{"formula": "HfO4Si", "sg": "No. 141", "xc": "derived from the study of a defect (r2SCAN, against HSE06's band edges), and from the study of self-trapping (r2SCAN, with the carrier's self-interaction removed)", "reaction energy for replacement of a hole by a proton [eV]": -1.47}
{"formula": "BErO3", "sg": "No. 167", "xc": "derived from the study of a defect (r2SCAN, against HSE06's band edges), and from the study of self-trapping (r2SCAN, with the carrier's self-interaction removed)", "reaction energy for replacement of a hole by a proton [eV]": -0.99}
{"formula": "O7SiTa2", "sg": "No. 15", "xc": "derived from the study of a defect (r2SCAN, against HSE06's band edges), and from the study of self-trapping (r2SCAN, with the carrier's self-interaction removed)", "reaction energy for replacement of a hole by a proton [eV]": -1.83}
{"formula": "La6MoO12", "sg": "No. 148", "case": "H_{i}", "xc": "derived from the study of a defect (r2SCAN, against HSE06's band edges), and from the study of self-trapping (r2SCAN, with the carrier's self-interaction removed)", "reaction energy for replacement of a hole by a proton [eV]": -1.39}
{"formula": "O6Sr3Te", "sg": "No. 14", "xc": "derived from the study of a defect (r2SCAN, against HSE06's band edges), and from the study of self-trapping (r2SCAN, with the carrier's self-interaction removed)", "reaction energy for replacement of a hole by a proton [eV]": -0.99}
{"formula": "GaHf2O8Ta", "sg": "No. 44", "xc": "derived from the study of a defect (r2SCAN, against HSE06's band edges), and from the study of self-trapping (r2SCAN, with the carrier's self-interaction removed)", "reaction energy for replacement of a hole by a proton [eV]": -1.54}
{"formula": "SiO2", "sg": "Pm-3m", "case": "interstitial H", "xc": "derived from the study of a defect (r2SCAN, against HSE06's band edges), and from the study of self-trapping (r2SCAN, with the carrier's self-interaction removed)", "reaction energy for replacement of a hole by a proton [eV]": -0.86}